Simulation summary

* orthorhombic Sc-Pd-Pt compound Sc₄PdPt [Pmc2₁, orthorhombic]: r2SCAN meta-GGA density 6.53 g/cm³, energy above competing phases 7 meV/atom, cohesive energy 5.16 eV/atom, states at Fermi level 1.00 per eV per atom
* monoclinic Y₂FeC (yttrium iron carbide) [C2/m, monoclinic]: r2SCAN meta-GGA bulk modulus 67 GPa